{"formula": "O vacancy with added H and OH near the interface of amorphous SiO2 on amorphous InGaZnO4 (model 2)", "case": "1.7 Å into the amorphous SiO2 from interface 1", "xc": "r2SCAN", "remark": "one site in one model; shallow levels aren't counted; a lower structure may be missing", "stable charge across the gap of amorphous InGaZnO4 [e]": 0.00}